Computed values

- thermal ALD of rhodium on Rh(111) from (acetylacetonato)(1,5-cyclooctadiene)rhodium and N₂H₄, doses: 10 Pa for 2 s then 100 Pa for 10 s, with 5 s purges, acac: acetylacetonate, cod: 1,5-cyclooctadiene: a mean-field microkinetic model on optB88-vdW//rev-vdW-DF2 (worse than guessing on published processes) (remark: this model missed its lab check; the model has no sink for the precursor's carbon, so any that stays limits growth; no sign that the precursor is stable) highest temperature of the ALD window (scanned from 50 to 400 °C) 400 °C
- bare bixbyite In2O3(111), reaction HfCl4 → HfCl3* + Cl* (dissociative adsorption), 1.78 nm² cell: HSE06-D3(BJ)//r²SCAN+rVV10 (remark: not checked against measurements) reaction energy (from the separated reactants to the product, at the best site found) -3.78 eV